AsPO5 (#15), p-type carriers by r²SCAN+SOC -> Seebeck coefficient α for a doping density of 1e+18/cm³ at 300 K 715 μV K⁻¹, Seebeck coefficient α for a doping density of 1e+19/cm³ at 300 K 517 μV K⁻¹, Seebeck coefficient α for a doping density of 1e+20/cm³ at 300 K 324 μV K⁻¹, Seebeck coefficient α for a doping density of 1e+21/cm³ at 300 K 161 μV K⁻¹
Ba4Bi3SbO12 (#12), conduction electrons by r²SCAN+SOC (remark: The undoped crystal's own electrons and holes change the coefficient by 10 μV/K or more up to 10¹⁸ per cm³ at 900 K, and the second set's often at heavier doping and lower temperature too. Those values hang on the gap, and on giving electrons and holes the same relaxation time. r2SCAN usually makes a gap too narrow. HSE06 gives these bands a gap of 1.33 eV) -> Seebeck coefficient α for a doping density of 1e+18/cm³ at 300 K -418 μV K⁻¹, Seebeck coefficient α for a doping density of 1e+19/cm³ at 300 K -232 μV K⁻¹, Seebeck coefficient α for a doping density of 1e+20/cm³ at 300 K -117 μV K⁻¹, Seebeck coefficient α for a doping density of 1e+21/cm³ at 300 K -38 μV K⁻¹